{"compound": "Zn6S5O", "space_group": "Pm, No. 6", "method": "SCAN", "remark": "doubtful: it includes the strain energy of another functional's geometry", "energy of mixing from ZnO and ZnS in the R3m structure [meV/atom]": 62.12}